Simulation summary

formula  case  functional  result
manganese-doped HfO2 in the polar Pca2_1 phase, Mn on 6.25% of cation sites with compensating V_O on 3.12% of O sites  stress-free, one quasi-random Hf30Mn2O62 cell  r2SCAN+rVV10  average Born effective charge of Mn 2.44 e; average Born effective charge of Hf 5.16 e; average Born effective charge of O -2.57 e
manganese-doped ZrO2, monoclinic P21/c polymorph, 3.12% cation-site substitution, 1.56% of O sites vacant as compensation  stress-free, one quasi-random Zr31MnO63 cell  r2SCAN+rVV10  average Born effective charge of Mn 2.43 e; average Born effective charge of Zr 5.28 e; average Born effective charge of O -2.63 e
polar orthorhombic (Pca21) HfO2 with Mn on 3.12% of the cation sites and compensating vacancies on 1.56% of the O sites  stress-free, one quasi-random Hf31MnO63 cell  r2SCAN+rVV10  average Born effective charge of Mn 2.45 e; average Born effective charge of Hf 5.18 e; average Born effective charge of O -2.59 e